r²SCAN+rVV10//rev-vdW-DF2 predicts that solid In(dmap)2(Me) (hypothetical molecular crystal built by substitution into the Ga analogue's structure, P-1, 2 f.u. per primitive cell) (remark: the same calculation in rev-vdW-DF2 missed its lab check on differences between like compounds) has a static sublimation energy (no vibrations) of 113.0 kJ/mol and a sublimation enthalpy at 298 K (estimated as the static energy minus 2RT) of 108.1 kJ/mol.

PBE0-D4//rev-vdW-DF2 predicts that solid Al(iPr-guan)2(NMe2) (molecular solid crystallizing in C2/c, primitive cell containing 2 formula units) (remark: the same calculation in rev-vdW-DF2 missed its lab check on differences between like compounds) has a static sublimation energy (no vibrations) of 109.9 kJ/mol, a sublimation enthalpy at 298 K (estimated as the static energy minus 2RT) of 105.0 kJ/mol and a D4 dispersion part of the static sublimation energy of 127.3 kJ/mol.

r²SCAN-D4//rev-vdW-DF2 predicts that the sublimation Rh2(C3H3N2)2(CO)4(s) → Rh2(C3H3N2)2(CO)4(g) (C3H3N2 has SMILES c1cn[n-]c1) (crystalline molecular solid, Pnma symmetry, primitive-cell Z = 4) (remark: the same calculation in rev-vdW-DF2 missed its lab check on differences between like compounds) has a static sublimation energy (no vibrations) of 109.4 kJ/mol, a sublimation enthalpy at 298 K (estimated as the static energy minus 2RT) of 104.4 kJ/mol and a D4 dispersion part of the static sublimation energy of 71.7 kJ/mol.

PBE0-D4//rev-vdW-DF2 gives solid Ru(C5Me5)(C10H11) (C10H11 has SMILES [CH2-]C(C)=Cc1ccccc1) (molecular solid crystallizing in P21/c, primitive cell containing 4 formula units) (remark: the same calculation in rev-vdW-DF2 missed its lab check on differences between like compounds) a static sublimation energy (no vibrations) of 102.1 kJ/mol, a sublimation enthalpy at 298 K (estimated as the static energy minus 2RT) of 97.2 kJ/mol and a D4 dispersion part of the static sublimation energy of 120.5 kJ/mol.